Calculated properties

DFT (r2SCAN) predicts that Mg2ZnBeTe4 in Pmn21 has a formation energy of -0.75 eV/atom.

hybrid DFT (HSE06) predicts that Ba2Sr2CdSc2HfO8Te2 in I-4m2 has a calculated least direct gap of 3.00 eV and a calculated band gap with spin-orbit coupling of 2.59 eV.

hybrid DFT (HSE06) gives Ba16TiOsW6O40 in Cm a formation energy of -2.64 eV/atom.

r²SCAN+rVV10 gives BaLaSb in I4/mmm, No. 139 a surface energy of the lowest termination of the easiest face of 0.37 J/m² and a work function of the lowest termination of the easiest face of 1.98 eV.